Computed values

Mg₂MnSe₃ in C2/m by PBEsol -> net spin moment 0.00 Bohr magnetons per atom
Mn₂SbO₄ in P-1 by PBE+U -> net spin moment 0.71 Bohr magnetons per atom
CoAgCuAl in I-4m2 by PBE -> net spin moment 0.00 Bohr magnetons per atom
NbMo₂ReS₈ in P-6m2, -1% biaxial strain in the (0001) plane by r2SCAN -> net spin moment 0.04 Bohr magnetons per atom
rutile CrO2 in P42/mnm by rSCAN -> net spin moment 0.67 Bohr magnetons per atom [observed: saturation moment per atom 0.67 μB (rutile, magnetization)]
V₄O₃F₉ in C2 by r2SCAN -> net spin moment 0.31 Bohr magnetons per atom
Fe3NiB2 in Fmm2, -3% uniaxial strain along [001] by LDA -> net spin moment 0.90 Bohr magnetons per atom
MnAu2 in I4/mmm, -1.5% biaxial strain in the (001) plane by revPBE -> net spin moment 1.34 Bohr magnetons per atom [observed: unstrained MnAu2 (tetragonal, I4/mmm): saturation moment per atom 1.16 μB (in a saturating field, field-induced ferromagnetic state, extrapolated to infinite field and 0 K, magnetization)]
Mn3Cu3Sn2 in P-6m2 by PW91 -> net spin moment 0.96 Bohr magnetons per atom
MnFeAl₂Sn₂ in P-4m2, -3.6% biaxial strain in the (001) plane by r2SCAN+rVV10 -> net spin moment 0.77 Bohr magnetons per atom
Mo₃ReS₈ in P-6m2, +3% biaxial strain in the (0001) plane by PBE -> net spin moment 0.04 Bohr magnetons per atom
Co₂AgCu₂ in R-3m, -1.2% biaxial strain in the (0001) plane by PBE -> net spin moment 0.66 Bohr magnetons per atom
Sn₅HfCr₄O₁₅ in Cm by PBE+U -> net spin moment 0.41 Bohr magnetons per atom
BiVS₄ in P-6m2, +2.4% uniaxial strain along [1-100] by PBE -> net spin moment 0.11 Bohr magnetons per atom
V₃Ta₃C₄ in P-3m1, at 5 GPa by PBE -> net spin moment 0.16 Bohr magnetons per atom
MnFe₂CoPd₈ in Pmm2 by PBE -> net spin moment 1.23 Bohr magnetons per atom